A free-standing 2D crystal of MoS2 (on the lattice of TaS2) was studied in DFT-PBE, where its D(E) averaged from about 0.2 eV below to about 0.2 eV above EF equals 0.404 states/eV per atom.
L10 MnGa was studied in DFT-r2SCAN, where its D(E) averaged from about 0.2 eV below to about 0.2 eV above EF equals 0.492 states/eV per atom, its mean magnitude of the group velocity on the Fermi surface equals 5.204 10⁵ m/s, its spin polarisation of the electronic states near the Fermi level equals -22.13 % and its largest single-site spin moment (m_max) equals 2.981 μ_B.
NaMg4Sc [F-43m, #216] (-1.2% uniaxial strain along [111]) was studied in DFT-PBE, where its D(E) averaged from about 0.2 eV below to about 0.2 eV above EF equals 0.784 states/eV per atom.
Within DFT-PBE, NbCrCSi [Pmm2, #25] is found to have a D(E) averaged from about 0.2 eV below to about 0.2 eV above EF of 0.715 states/eV per atom and a mean magnitude of the group velocity on the Fermi surface of 2.285 10⁵ m/s.
Ti2Mo2CN [I-4m2, #119] (+2.4% biaxial strain in the (100) plane, other dimensions held) was studied in DFT-r2SCAN, where its D(E) averaged from about 0.2 eV below to about 0.2 eV above EF equals 0.780 states/eV per atom, its ΔE vs. the undeformed cell equals 19.22 meV/atom and its mean in-plane stress σ∥ (positive = tensile) equals 9.655 GPa.
Within DFT-r2SCAN, a free-standing 2D crystal of TiSSe is found to have a D(E) averaged from about 0.2 eV below to about 0.2 eV above EF of 0.127 states/eV per atom.
VHfCN [R3m, #160] was studied in MS2, where its D(E) averaged from about 0.2 eV below to about 0.2 eV above EF equals 0.423 states/eV per atom and its mean magnitude of the group velocity on the Fermi surface equals 4.298 10⁵ m/s.
Within DFT-PBEsol, NbCd [Pmma, #51] (+0.5% biaxial strain in the (001) plane) is found to have a D(E) averaged from about 0.2 eV below to about 0.2 eV above EF of 0.791 states/eV per atom, a mean magnitude of the group velocity on the Fermi surface of 3.765 10⁵ m/s, a ΔE vs. the undeformed cell of 0.559 meV/atom and a mean in-plane stress σ∥ (positive = tensile) of 1.236 GPa.
Within DFT (LDA), WC-type ZrTe (remark: doubtful) is found to have a D(E) averaged from about 0.2 eV below to about 0.2 eV above EF of 0.143 states/eV per atom.
PdNiSi2 [P21] (-2.25% uniaxial strain along [001]) was studied in optB88-vdW, where its D(E) averaged from about 0.2 eV below to about 0.2 eV above EF equals 0.317 states/eV per atom.
CsCl-type RuSi [Pm-3m] (on the lattice of RuAl) was studied in DFT-r2SCAN, where its D(E) averaged from about 0.2 eV below to about 0.2 eV above EF equals 0.128 states/eV per atom.
tetragonal SrRuO3 [I4/mcm, #140] (+1% biaxial strain in the (001) plane) was studied in vdW-DF-C09, where its D(E) averaged from about 0.2 eV below to about 0.2 eV above EF equals 0.636 states/eV per atom, its spin polarisation of the electronic states near the Fermi level equals -16.69 % and its largest single-site spin moment (m_max) equals 0.959 μ_B. In the lab, unstrained SrRuO3 (perovskite, Pnma) shows an ordered moment of 1.4 μB (for Ru, neutron diffraction).
TaNb2HfC3 [R3m, #160] (on the lattice of TaNb2VC3) was studied in r2SCAN+SOC, where its D(E) averaged from about 0.2 eV below to about 0.2 eV above EF equals 0.386 states/eV per atom.
Within revPBE+SOC, NbW2Ta [P2/m] is found to have a D(E) averaged from about 0.2 eV below to about 0.2 eV above EF of 0.679 states/eV per atom and a mean magnitude of the group velocity on the Fermi surface of 5.657 10⁵ m/s.
Within DFT (LDA), CoPtGeSi [P21, #4] is found to have a D(E) averaged from about 0.2 eV below to about 0.2 eV above EF of 0.402 states/eV per atom.
RuMoCN [P-6m2, #187] (at 4 GPa) was studied in DFT-PBEsol, where its D(E) averaged from about 0.2 eV below to about 0.2 eV above EF equals 0.672 states/eV per atom.
PdSn4 [Ccce, #68] was studied in WC (remark: doubtful), where its D(E) averaged from about 0.2 eV below to about 0.2 eV above EF equals 0.336 states/eV per atom.
VHfSiN [R3m, #160] (on the lattice of TiHfSiN) was studied in DFT-PBEsol, where its D(E) averaged from about 0.2 eV below to about 0.2 eV above EF equals 0.832 states/eV per atom and its mean magnitude of the group velocity on the Fermi surface equals 3.145 10⁵ m/s.
Within DFT-PBE, TiBiFe2O6 [R3] (+1.12% shear strain between [11-20] and [0001]) (remark: not the ground state) is found to have a D(E) averaged from about 0.2 eV below to about 0.2 eV above EF of 0.565 states/eV per atom, a spin polarisation of the electronic states near the Fermi level of -99.98 %, a largest single-site spin moment (m_max) of 3.812 μ_B, a ΔE vs. the undeformed cell of 0.189 meV/atom and a shear stress of 0.447 GPa.
Ba2RuTaO6 [Fm-3m, #225] was studied in DFT-r2SCAN, where its D(E) averaged from about 0.2 eV below to about 0.2 eV above EF equals 0.320 states/eV per atom, its spin polarisation of the electronic states near the Fermi level equals -99.77 % and its largest single-site spin moment (m_max) equals 0.786 μ_B.
B2 IrAl [Pm-3m] was studied in DFT-PBEsol, where its D(E) averaged from about 0.2 eV below to about 0.2 eV above EF equals 0.230 states/eV per atom, its G_Hill equals 98.54 GPa, its Young's modulus E in the Hill approximation equals 261.0 GPa, its C11 equals 326.3 GPa, its C12 equals 208.0 GPa and its C44 equals 138.7 GPa.
Within DFT-PBEsol, La2CoSnO6 [P4/mmm, #123] (at 9 GPa) (remark: doubtful: the k-mesh, or the interpolation on it, may be too coarse) is found to have a D(E) averaged from about 0.2 eV below to about 0.2 eV above EF of 0.168 states/eV per atom and a spin polarisation of the electronic states near the Fermi level of -19.10 %.
hexagonal MoP was studied in AM05, where its D(E) averaged from about 0.2 eV below to about 0.2 eV above EF equals 0.406 states/eV per atom and its mean magnitude of the group velocity on the Fermi surface equals 6.039 10⁵ m/s.
Within BLYP, CoPt2NiAl4 [Amm2] (+4.5% biaxial strain in the (001) plane) is found to have a D(E) averaged from about 0.2 eV below to about 0.2 eV above EF of 0.562 states/eV per atom.